Simulation summary

Within DFT (r2SCAN), Hf2TiN (hafnium titanium nitride) (space group P63/mmc, No. 194) is found to have an atomic volume of 16 Å³/atom.

FeGaO3 (space group P21/m) was studied in r2SCAN+U, where its atomic volume equals 11 Å³/atom.

Within DFT (r2SCAN), Sr2Si5N8 (space group Cc, No. 9) is found to have an atomic volume of 12 Å³/atom.

NbIn32Sn16Te15 (niobium indium tin telluride) (space group P-4, No. 81) was studied in r2SCAN+rVV10, where its atomic volume equals 36 Å³/atom.